Simulation summary

We ran PBEsol ΔSCF on r2SCAN+rVV10 geometries on a C atom (bonded to N, and to 3 Cu of the surface) of intact adsorbed CN on Cu(111) (clean surface) (adsorbed at a surface density of 1.14 × 10¹⁴ per cm²) (remark: not checked against measurements) and found that its core-level C 1s binding-energy shift (relative to C bonded to 4 H in gaseous CH4, after adding the adsorbate-free surface's work function) is -1.75 eV.